r2SCAN meta-GGA run on Ca3Ga2Ge4O14 in P321 finished: cell volume per atom = 12.1 Å³/atom
r2SCAN meta-GGA run on hexagonal K-Ni-Ga compound KNi₂Ga₉ in No. 191, (202̄1) facet, spin-paired calculation finished: work function φ = 4.02 eV
the Boltzmann equation for a metal (r²SCAN, scaled by Ziman's formula, with PBEsol's spin-orbit correction) run on tetragonal Y₂SbTe in No. 123 finished: electrical resistivity due to phonon scattering at 77 K in the Ziman approximation, using r2SCAN with any correction for spin-orbit interaction = 4.40 uOhm cm
r2SCAN meta-GGA run on monoclinic Th-Cu-Al compound Th₂Cu₇Al₃ in No. 10 finished: bulk modulus B0 = 124 GPa